{"compound": "MgCdCu2O4", "space_group": "R3m, No. 160", "method": "WC", "remark": "doubtful: the run may have ended in a false, metastable or unconverged electronic or spin state", "density of states N(E) averaged over approximately EF ± 0.2 eV [states/eV per atom]": 0.736, "largest on-site spin moment [μ_B]": 0.001}
{"compound": "CdBiP", "space_group": "C2, No. 5", "method": "optB88-vdW", "density of states N(E) averaged over approximately EF ± 0.2 eV [states/eV per atom]": 0.067}
{"compound": "YVOSe2", "space_group": "C2/m, No. 12", "system": "at a pressure of 10 GPa", "method": "DFT-r2SCAN", "density of states N(E) averaged over approximately EF ± 0.2 eV [states/eV per atom]": 0.108, "spin polarisation near the Fermi level [%]": 82.14, "largest on-site spin moment [μ_B]": 1.869}
{"compound": "TaNbCuNi", "space_group": "P4mm, No. 99", "method": "DFT-PBEsol", "density of states N(E) averaged over approximately EF ± 0.2 eV [states/eV per atom]": 0.634, "mean magnitude of the group velocity on the Fermi surface [10⁵ m/s]": 3.084, "polarization-averaged intraband plasma energy [eV]": 3.861, "intraband plasma frequency ωp (E ∥ ab) [eV]": 4.182, "c-axis Drude plasma frequency [eV]": 3.121, "product of resistivity and electron mean free path, averaged over directions [10⁻¹⁶ Ω m²]": 14.14}
{"compound": "2H-Au", "method": "OFR2", "density of states N(E) averaged over approximately EF ± 0.2 eV [states/eV per atom]": 0.292, "mean magnitude of the group velocity on the Fermi surface [10⁵ m/s]": 13.22}
{"compound": "HfZrInGa", "space_group": "P4mm, No. 99", "method": "DFT-PBEsol", "density of states N(E) averaged over approximately EF ± 0.2 eV [states/eV per atom]": 0.671, "mean magnitude of the group velocity on the Fermi surface [10⁵ m/s]": 4.241, "Voigt–Reuss–Hill shear modulus [GPa]": 55.87, "Young's modulus (Voigt–Reuss–Hill average) [GPa]": 143.8, "elastic modulus C11 [GPa]": 185.9, "elastic modulus C12 [GPa]": 72.66}
{"compound": "ZrTaW2Ge2", "space_group": "P4mm, No. 99", "method": "WC", "density of states N(E) averaged over approximately EF ± 0.2 eV [states/eV per atom]": 0.679}
{"compound": "RhSn2", "space_group": "I4/mcm", "system": "+2% biaxial strain in the (001) plane, other dimensions held", "method": "DFT-r2SCAN", "density of states N(E) averaged over approximately EF ± 0.2 eV [states/eV per atom]": 0.390, "energy relative to the unstrained structure [meV atom⁻¹]": 13.55, "avg. in-plane stress (+ = tension) [GPa]": 5.273}
{"compound": "PbSi3Ge4", "space_group": "Pm", "method": "GFN1-xTB (tight binding)", "density of states N(E) averaged over approximately EF ± 0.2 eV [states/eV per atom]": 0.112, "Voigt–Reuss–Hill shear modulus [GPa]": 28.24, "Young's modulus (Voigt–Reuss–Hill average) [GPa]": 74.30, "VRH Poisson's ratio": 0.316, "aggregate compressional wave velocity VP [km s⁻¹]": 4.675, "vt (polycrystal) [km s⁻¹]": 2.427}
{"compound": "white tin (Sn)", "system": "uniaxial strain ε = +1.5% along [100]", "method": "optB88-vdW", "density of states N(E) averaged over approximately EF ± 0.2 eV [states/eV per atom]": 0.512, "mean magnitude of the group velocity on the Fermi surface [10⁵ m/s]": 12.04, "energy relative to the unstrained structure [meV atom⁻¹]": 0.789, "stress along the uniaxial loading direction (positive for tension) [GPa]": 0.662}
{"compound": "Hf2CrN3", "space_group": "Immm, No. 71", "method": "AM05", "density of states N(E) averaged over approximately EF ± 0.2 eV [states/eV per atom]": 0.308, "spin polarisation near the Fermi level [%]": -21.95, "largest on-site spin moment [μ_B]": 2.383}
{"compound": "TiNb2WN4", "space_group": "Pmm2, No. 25", "method": "mBEEF", "density of states N(E) averaged over approximately EF ± 0.2 eV [states/eV per atom]": 0.182}